At the TM level, CoGaAl (space group P4_2/mmc, tetragonal) (uniaxially strained by +3% along [001]) shows a density of states within about 0.2 eV of the Fermi level of 0.528 states/eV per atom, an energy relative to the unstrained cell of 12.11 meV/atom and a uniaxial stress, positive in tension of 8.206 GPa. At the mBEEF level, Fe3Co3Pt2Ni2 (space group Pm) shows a density of states within about 0.2 eV of the Fermi level of 0.564 states/eV per atom, a spin polarisation near the Fermi level of -56.58 % and a largest spin moment on one atom of 3.012 μB. At the DFT-PBEsol level, CoPt2Ni5 (space group Cmmm, orthorhombic) shows a density of states within about 0.2 eV of the Fermi level of 1.395 states/eV per atom, a spin polarisation near the Fermi level of -67.51 % and a largest spin moment on one atom of 1.760 μB. At the DFT (r2SCAN) level, CSi7 (space group P-4m2) (+3% uniaxial strain along [110]) shows a density of states within about 0.2 eV of the Fermi level of 0.023 states/eV per atom, an energy relative to the unstrained cell of 7.596 meV/atom and a uniaxial stress, positive in tension of 4.797 GPa. According to DFT (r2SCAN), NbMoAl6 (space group P4/mmm) (-4.5% uniaxial strain along [001]) has a density of states within about 0.2 eV of the Fermi level of 0.423 states/eV per atom, an energy relative to the unstrained cell of 25.03 meV/atom and a uniaxial stress, positive in tension of -12.06 GPa. At the DFT-PBEsol level, Ti3Ag3Ir2 (space group R-3m, rhombohedral) shows a density of states within about 0.2 eV of the Fermi level of 0.966 states/eV per atom. According to hybrid DFT (HSE06), tetragonal molybdenum monoboride (uniaxially strained by +2% along [001]) has a density of states within about 0.2 eV of the Fermi level of 0.267 states/eV per atom, an energy relative to the unstrained cell of 6.225 meV/atom and a uniaxial stress, positive in tension of 9.777 GPa. According to HISS, Ta2Se3 (space group P21/m) has a density of states within about 0.2 eV of the Fermi level of 0.238 states/eV per atom. According to DFT-PBEsol, Ni7Ga (space group I4/mmm, tetragonal) has a density of states within about 0.2 eV of the Fermi level of 1.311 states/eV per atom, a spin polarisation near the Fermi level of -69.47 %, a shear modulus (Hill average) of 95.91 GPa, a Young's modulus (Hill average) of 251.2 GPa, an elastic constant C11 of 297.6 GPa and an elastic constant C12 of 178.4 GPa. At the DFT-PBEsol level, NiCuAl4 (space group C2/m, monoclinic) shows a density of states within about 0.2 eV of the Fermi level of 0.411 states/eV per atom. At the N12-SX level, Hf4O (space group Pm-3m) shows a density of states within about 0.2 eV of the Fermi level of 0.409 states/eV per atom. At the MS-PBEl level, Hf3Pt2NiAl3 (space group P-62m) (+0.8% uniaxial strain along [0001]) shows a density of states within about 0.2 eV of the Fermi level of 0.323 states/eV per atom, an energy relative to the unstrained cell of 0.414 meV/atom and a uniaxial stress, positive in tension of 0.687 GPa. According to DFT (LDA), Co2LiSi (space group Fm-3m, cubic) (constrained to the Co2FeSi lattice) has a density of states within about 0.2 eV of the Fermi level of 0.658 states/eV per atom, a mean Fermi velocity of 3.507 10⁵ m/s, a shear modulus (Hill average) of 106.7 GPa, a Young's modulus (Hill average) of 257.1 GPa, an elastic constant C11 of 269.1 GPa and an elastic constant C12 of 83.35 GPa. According to optB88-vdW, LaCo (space group P6_3/mmc, hexagonal) (biaxially strained by +1% in the (0001) plane) has a density of states within about 0.2 eV of the Fermi level of 0.701 states/eV per atom, a mean Fermi velocity of 3.600 10⁵ m/s, a spin polarisation near the Fermi level of 7.30 % and a largest spin moment on one atom of 0.607 μB. At the rev-vdW-DF2 level, WV2S4Se2 (space group P-6m2, hexagonal) (constrained to the WTa2S4Se2 lattice) shows a density of states within about 0.2 eV of the Fermi level of 0.479 states/eV per atom, a spin polarisation near the Fermi level of -57.69 % and a largest spin moment on one atom of 0.764 μB. At the DFT (r2SCAN) level, Ca2MgPt4Ge3 (space group P-4m2, tetragonal) shows a density of states within about 0.2 eV of the Fermi level of 0.544 states/eV per atom, an elastic constant C11 of 126.8 GPa, an elastic constant C12 of 77.73 GPa, an elastic constant C13 of 111.2 GPa, an elastic constant C33 of 161.0 GPa and an elastic constant C44 of 38.52 GPa.